Computed values

| Compound | Space group | Case | Theory | Remark | Result |
|---|---|---|---|---|---|
| CuIn3Sb2Te2 | No. 115 | uniaxial strain ε = -3% along [100] | PET-OMAD-S (machine-learned potential) | - | energy relative to the unstrained cell 4.719 meV/atom; uniaxial stress, positive in tension -1.580 GPa |
| ordered HgSe0.8Te0.2 | No. 160 | uniaxial strain ε = -2.4% along [0001] | DFT (r2SCAN) | - | energy relative to the unstrained cell 2.962 meV/atom; uniaxial stress, positive in tension -1.265 GPa |
| LaY2LuO6 | P3m1 | -1% biaxial strain in the (0001) plane | DFT (r2SCAN) | - | energy relative to the unstrained cell 2.427 meV/atom; mean in-plane stress, positive in tension -2.808 GPa |
| ordered TlI0.5Cl0.5 | No. 38 | -0.5% equibiaxial strain in (001) | DFT-LDA | - | energy relative to the unstrained cell 0.260 meV/atom; mean in-plane stress, positive in tension -0.280 GPa |
| CdInGaSe2Te2 | No. 5 | ε = +2.4% along [001], all other strain components zero | AM05 | - | energy relative to the unstrained cell 1.933 meV/atom; uniaxial stress, positive in tension 0.929 GPa |
| LiZrRhSn | No. 216 | -2.25% equibiaxial strain in (001) | DFT-LDA | - | energy relative to the unstrained cell 10.89 meV/atom; mean in-plane stress, positive in tension -4.864 GPa |
| cubic Sr2Si | No. 225 | +1.6% equibiaxial strain in (001) | CHGNet 0.3.0 (machine-learned potential) | - | energy relative to the unstrained cell 3.475 meV/atom; mean in-plane stress, positive in tension 0.926 GPa |
| ordered Sc0.5Al0.5N | No. 166 | ε = -2.4% along [11-20], all other strain components zero | SCAN+rVV10 | - | energy relative to the unstrained cell 9.370 meV/atom; uniaxial stress, positive in tension -12.73 GPa |
| stishovite (SiO2) | No. 136 | ε = -3% along [100], all other strain components zero | PET-OMAD-S+D3(BJ) (machine-learned potential) | - | energy relative to the unstrained cell 9.962 meV/atom; uniaxial stress, positive in tension -14.27 GPa |
| cubic Mg2Si | - | under biaxial strain of +2% in the (001) plane, other dimensions fixed | DFT-LDA | - | energy relative to the unstrained cell 7.232 meV/atom; mean in-plane stress, positive in tension 2.757 GPa |
| TiGeO4 | No. 119 | under biaxial strain of -3.6% in the (110) plane, other dimensions fixed | optB88-vdW | doubtful: the cell isn't fully relaxed | energy relative to the unstrained cell 37.88 meV/atom; mean in-plane stress, positive in tension -16.14 GPa |
| GaS | No. 166 | sheared by +1.5% between the [11-20] and [0001] axes | r²SCAN+D3(BJ) | - | energy relative to the unstrained cell 0.159 meV/atom; shear stress 0.156 GPa |
| Al6N5P | No. 157 | +2.4% equibiaxial strain in (0001) | LAK | - | energy relative to the unstrained cell 16.33 meV/atom; mean in-plane stress, positive in tension 8.953 GPa |
| spinel ZnGa2O4 | No. 227 | uniaxial strain ε = -1.5% along [110] | GFN1-xTB (tight binding) | - | energy relative to the unstrained cell 0.852 meV/atom; uniaxial stress, positive in tension -1.567 GPa |
| Sn3Si5GeC3 | No. 8 | under biaxial strain of +3% in the (001) plane, other dimensions fixed | PET-OMAD-S (machine-learned potential) | - | energy relative to the unstrained cell 23.17 meV/atom; mean in-plane stress, positive in tension 6.416 GPa |
| alpha-AgGaO2 | R-3m | -2% biaxial strain in the (0001) plane | DFT (PBEsol) | - | energy relative to the unstrained cell 10.44 meV/atom; mean in-plane stress, positive in tension -6.679 GPa |
| GeSb2Te4 | No. 160 | +2% equibiaxial strain in (0001) | vdW-DF3-opt2 | - | energy relative to the unstrained cell 5.618 meV/atom; mean in-plane stress, positive in tension 1.379 GPa |
| YNbO4 | P2/c | -1.2% uniaxial strain along [100] | DFT (PBEsol) | - | energy relative to the unstrained cell 1.294 meV/atom; uniaxial stress, positive in tension -2.848 GPa |
| Sn2Pb3Se2Te3 | No. 160 | uniaxial strain ε = -2.4% along [1-100] | DFT (PBEsol) | - | energy relative to the unstrained cell 2.947 meV/atom; uniaxial stress, positive in tension -1.270 GPa |
| Sn2PbGeSe2Te2 | No. 6 | -1.6% equibiaxial strain in (001) | rVV10 | - | energy relative to the unstrained cell 3.735 meV/atom; mean in-plane stress, positive in tension -1.256 GPa |
| ZnHfO3 | R3c | +1.5% uniaxial strain along [1-100] | DFT (r2SCAN) | - | energy relative to the unstrained cell 1.807 meV/atom; uniaxial stress, positive in tension 3.344 GPa |
| CsRbTe | P4/nmm | +3% biaxial strain in the (001) plane, other dimensions held | DFT (PBEsol) | - | energy relative to the unstrained cell 7.629 meV/atom; mean in-plane stress, positive in tension 0.734 GPa |
| geikielite (MgTiO3) | No. 148 | uniaxial strain ε = -3.6% along [1-100] | CHGNet 0.3.0 (machine-learned potential) | - | energy relative to the unstrained cell 8.010 meV/atom; uniaxial stress, positive in tension -6.827 GPa |
| AlZn3 | No. 166 | -1.5% equibiaxial strain in (0001) | r²SCAN-L | doubtful: the k-mesh, or the interpolation on it, may be too coarse | energy relative to the unstrained cell 1.247 meV/atom; mean in-plane stress, positive in tension -0.164 GPa |